Bi6In2Sr5 in Pbam by r2SCAN+rVV10 -> shear modulus of elasticity 22 GPa, Young's modulus E 53 GPa
ferroelectric lithium niobate in R3c by r2SCAN meta-GGA -> shear modulus of elasticity 67 GPa, Young's modulus E 169 GPa; vs experimental value: shear modulus = 68 GPa, Young's modulus = 170 GPa
GeIrNa in Pnma by r2SCAN meta-GGA -> shear modulus of elasticity 39 GPa, Young's modulus E 106 GPa
stannite CuZn2InS4 in I-42m by r2SCAN+rVV10 -> shear modulus of elasticity 31 GPa, Young's modulus E 82 GPa